DFT results

Compound; System; Theory; Remark; Maximum Ti–Br bond distance in the adsorbate [Å]
TiBr4 adsorbed on Si-terminated C54-TiSi2(111) precovered with 5.9 I per nm²; 1.36 nm² cell; rev-vdW-DF2; the layer has a lower arrangement that the search missed; 2.34